Formula, Symmetry, Case, Theory, Remark, Result
YLu2Au5, Amm2, -, PBEsol, doubtful: the cell and its end members may not have kept one structure, mixing energy relative to Y3Au5 and Lu3Au5 in the P-62m structure 1.389 meV per atom
Au5Ga2Ge2, C2/m, "substitutional zinc on the gallium site (Zn_{Ga}), substitution level 1/6", r²SCAN, -, substitution energy E_sub -0.1 eV
YPt6Ga, P4/mmm, "neutral platinum vacancy (V_{Pt}) (next to 2 Ga, 8 Pt and 2 Y), 32-atom supercell", r²SCAN, -, average outward breathing displacement of the defect's nearest neighbours -0.066 Å; largest displacement magnitude among host-lattice atoms 0.217 Å
(110)-oriented ordered Ta2W0.5Mo0.5 surface, P4/mmm, 6.8 Å slab, r²SCAN, -, density of states within about 0.2 eV of the Fermi energy 1.045 states/eV per atom
ZrTiPd2Si4, Pm, -, r²SCAN, -, heat of formation -0.5 eV per atom
(010)-oriented CaAgSb surface, Pnma, 9.1 Å slab, r²SCAN, -, CBM depth below vacuum 3.1 eV
V2W3C2N3, P3m1, "substitutional sulfur on the nitrogen site (S_{N}) (next to 6 W), substitution level 1/12", HSE12s, -, density of states within about 0.4 eV of the Fermi energy 0.212 states/eV per atom
(100)-oriented CaPtAl surface, P4/nmm, 8.4 Å slab, AM05, -, density of states within about 0.2 eV of the Fermi energy 0.458 states/eV per atom
Zr3Pd4Sb4, I-42m, "neutral zirconium vacancy (V_{Zr}) (site 1 of 2), 33-atom supercell", PBEsol, -, computed largest energy gap near the Fermi level 0.250 eV; computed energy gap between occupied and unoccupied states 0.000 eV
Pt4Pd3Al, I4/mmm, -, r²SCAN, -, unit-cell parameter a 3.905 Å; cell length c 15.58 Å
TaRh, P2/m, -, r²SCAN, -, density of states within about 0.2 eV of the Fermi energy 0.894 states/eV per atom
RhNi3Si2, Pmc21, -, PET-OMat-S (machine-learned potential), -, V/N 12 Å^3/atom
(110)-oriented Zr4AuIn3 surface, P4/mmm, 11.0 Å slab, HSE06, -, density of states within about 0.2 eV of the Fermi energy 0.745 states/eV per atom
Mg3HgS4, Cmmm, -, MS0, -, computed largest energy gap near the Fermi level 0.455 eV; computed energy gap between occupied and unoccupied states 0.455 eV
MoN (molybdenum mononitride), P3m1, -, OFR2, -, density of states within about 0.4 eV of the Fermi energy 0.570 states/eV per atom
TaRuRh2, P4/mmm, -, r²SCAN+SOC, -, density of states within about 0.4 eV of the Fermi energy 0.732 states/eV per atom
RuCu8, I4/mmm, -, MACE-MPA-0 (machine-learned potential), -, V/N 12 Å^3/atom
Hf4C2SbAs, P-6m2, "(11-20) surface, 6.7 Å film", PBEsol, -, surface energy 2.2 J/m2
ordered Hf0.5Zr1.5Pd, P4mm, -, HSE06, doubtful: it includes the strain energy of another functional's geometry, heat of formation -0.6 eV per atom
Mg2InN, R-3m, -, PBEsol, doubtful, density of states within about 0.4 eV of the Fermi energy 0.240 states/eV per atom
Ti2PtS4Se2, Cm, -, LDA, doubtful: the gap is so narrow that the bands may be inverted, average electron effective mass 1.22 m_e
In2GaAs2Sb, P-3m1, -, r²SCAN, without LO-TO splitting, ω_max(Γ) 146 cm⁻¹
Ti2FeIr2PdAl2, P-4m2, "In substituting for Ir (8-fold site), 1 in 8", PBEsol+DMFT, -, max. long-lived d moment (PM state) 0.835 μ_B; maximum equal-time d-shell moment 1.863 μ_B
RbGaH2, Pnma, "substitutional cesium on the rubidium site (Cs_{Rb}), substitution level 1/16", r²SCAN, -, "unit-cell parameter a 7.507 Å; unit cell dimension b 4.488 Å; cell length c 9.506 Å; doped-site bond distance d_avg, averaged over the 8 nearest neighbours 3.104 Å; volume change per atom 0.870 %"